Simulation summary

Task: estimate the DFT (PBEsol) result for Hf2 O8 V1 W1 [P2/m] (using the WTi₂VO₈ cell parameters).
Answer: electronic density of states near the Fermi level (within about 0.4 eV) 0.453 states/eV per atom, spin polarisation of the electronic states near the Fermi level 50.06 % and maximum local spin moment 1.445 μ_B

Task: estimate the hybrid DFT (HSE06) result for Co6 Fe5 Ga1 [Cmmm] ([001], [010] shear strain component = +1.5%).
Answer: electronic density of states near the Fermi level (within about 0.4 eV) 0.134 states/eV per atom, spin polarisation of the electronic states near the Fermi level 79.90 % and maximum local spin moment 3.248 μ_B

Task: estimate the DFT (LDA) result for Hf1 N8 Ti6 Zr1 [Fmmm].
Answer: electronic density of states near the Fermi level (within about 0.4 eV) 0.401 states/eV per atom

Task: estimate the HISS result for Sc3UCo6Ge2 [P3m1].
Answer: electronic density of states near the Fermi level (within about 0.4 eV) 0.482 states/eV per atom

Task: estimate the DFT (PBEsol) result for ordered Nb₀.₅Ta₁.₅C [C2/m] ((001)-plane biaxial strain: +3%, cell clamped out of plane).
Answer: electronic density of states near the Fermi level (within about 0.4 eV) 0.334 states/eV per atom, strain-induced change in total energy 44.27 meV atom⁻¹ and ⟨σ∥⟩ (tension positive) 16.14 GPa

Task: estimate the DFT (PBEsol) result for As1 Ba1 Co2 Ga1 [Cmme] (without spin polarization).
Answer: electronic density of states near the Fermi level (within about 0.4 eV) 0.736 states/eV per atom and ΔE vs. the FM-initialized calculation 0.65 meV per Co atom

Q: What does DFT (PBEsol) give for Al7 Co1 Cu6 [P2/m]?
A: The electronic density of states near the Fermi level (within about 0.4 eV) is 0.256 states/eV per atom.

Task: estimate the DFT (r2SCAN) result for Fe8 Mn1 Pd1 Pt2 [Amm2] ([001], [010] shear strain component = +2.25%) (remark: not the ground state; doubtful: the cells may differ in a second way, such as a distortion that only some of them made, so their differences needn't come from the stated change).
Answer: electronic density of states near the Fermi level (within about 0.4 eV) 0.636 states/eV per atom

Q: What does DFT (LDA) give for S1 Se6 Sn4 Te1 [P3m1] (+3% uniaxial strain parallel to [11-20])?
A: The electronic density of states near the Fermi level (within about 0.4 eV) is 0.172 states/eV per atom.

Q: What does DFT (r2SCAN) give for Al5 Ge1 Ni6 [Cmmm]?
A: The electronic density of states near the Fermi level (within about 0.4 eV) is 0.385 states/eV per atom.

Task: estimate the DFT (r2SCAN) result for Mo2RuNiSi2 [F-43m].
Answer: electronic density of states near the Fermi level (within about 0.4 eV) 0.606 states/eV per atom, spin polarisation of the electronic states near the Fermi level 46.17 %, maximum local spin moment 1.679 μ_B and relative energy vs. R3m ordering -1.214 meV atom⁻¹

Task: estimate the hybrid DFT (HSE06) result for Ga1 Sr2 Te4 [P2₁/m].
Answer: electronic density of states near the Fermi level (within about 0.4 eV) 0.049 states/eV per atom

Q: What does hybrid DFT (HSE06) give for Ag1 Al1 Se2 [Cm]?
A: The electronic density of states near the Fermi level (within about 0.4 eV) is 0.084 states/eV per atom.

Task: estimate the SOGGA result for MnFe5Ni2 [P4/mmm].
Answer: electronic density of states near the Fermi level (within about 0.4 eV) 1.301 states/eV per atom, spin polarisation of the electronic states near the Fermi level -30.11 % and maximum local spin moment 2.647 μ_B

Task: estimate the DFT (r2SCAN) result for Fe1 Mn1 O7 Sr3 [Cmmm].
Answer: electronic density of states near the Fermi level (within about 0.4 eV) 0.107 states/eV per atom, maximum local spin moment 3.247 μ_B and relative energy vs. I4mm ordering 0.850 meV atom⁻¹

Task: estimate the hybrid DFT (HSE06) result for YbFe2Ge2 [I4/mmm] (spins ferromagnetic).
Answer: electronic density of states near the Fermi level (within about 0.4 eV) 0.440 states/eV per atom, spin polarisation of the electronic states near the Fermi level -34.03 % and maximum local spin moment 3.273 μ_B

Task: estimate the r2SCAN+D3(BJ) result for Pt2 Se10 Sn3 [P-3m1] (using the Sn₃Pt₂S₁₀ cell parameters).
Answer: electronic density of states near the Fermi level (within about 0.4 eV) 0.105 states/eV per atom

Q: What does mTASK give for HT-TiPtGe [Pnma] ((001)-plane biaxial strain: -2.25%, cell clamped out of plane) (remark: doubtful: the average over energy may be far from the value at the Fermi level itself, and can even change the other way)?
A: The electronic density of states near the Fermi level (within about 0.4 eV) is 0.282 states/eV per atom.

Q: What does DFT (PBEsol) give for L12 LaSn₃ [Pm-3m]?
A: The electronic density of states near the Fermi level (within about 0.4 eV) is 0.589 states/eV per atom and the highest zone-center phonon frequency of the computed cell is 148.5 1/cm.

Q: What does DFT (r2SCAN) give for Al1 Ba1 Ga6 In1 Sr1 [Imm2] (remark: doubtful)?
A: The electronic density of states near the Fermi level (within about 0.4 eV) is 0.291 states/eV per atom.

Q: What does optB88-vdW give for Co1 Ga2 O6 [Pnnm] (AFM, alternating (001) planes)?
A: The electronic density of states near the Fermi level (within about 0.4 eV) is 0.582 states/eV per atom and the maximum local spin moment is 1.062 μ_B.

Q: What does N12 give for Co6 Ni1 Ti1 [I4/mmm]?
A: The electronic density of states near the Fermi level (within about 0.4 eV) is 1.284 states/eV per atom, the spin polarisation of the electronic states near the Fermi level is -41.62 % and the maximum local spin moment is 1.237 μ_B.

Task: estimate the SG4 result for La9 Ni2 Sn3 [P-3m1].
Answer: electronic density of states near the Fermi level (within about 0.4 eV) 0.997 states/eV per atom

Q: What does r2SCAN+SOC give for As2 Bi2 Hf3 Ti1 [P3m1]?
A: The electronic density of states near the Fermi level (within about 0.4 eV) is 0.343 states/eV per atom.